DFT results

V₂HfS₄Se₂ (P3̄m1, #164), on the lattice of TiV2S4Se2 by vdW-DF2 -> total magnetic moment per atom 0.23 Bohr magnetons per atom
As₂CuO₄ (P4/ncc, #130) by LDA (remark: not the ground state) -> calculated band-gap energy 0.00 eV
CoRhO4 (P2/m) by RPA@r²SCAN (remark: doubtful: the cell and its end members may not have kept one structure) -> E_mix (ref. CoO₂ and RhO₂, both R3̄m) 22.77 meV atom⁻¹
Pb₇Pd₅ (I4mm, #107) by r2SCAN -> calculated band-gap energy 0.00 eV
HgCdSe₂ (P3m1, #156) by SOGGA11 -> ΔEf -0.43 eV/atom
CoFeS₂ (P4̄m2, #115) by LDA -> average volume per atom 14.9 Å³ per atom
NbTaGa₂Ba₂O₁₀ (P1̄, #2) by r2SCAN (remark: without LO-TO splitting) -> maximum zone-center phonon frequency (no LO-TO splitting) 879 1/cm
Sn4S5O (Cm) by rVV10 (remark: doubtful: the cell and its end members may not have kept one structure) -> E_mix (ref. Sn₂O₃ and Sn₂S₃, both C2/m) 43.80 meV atom⁻¹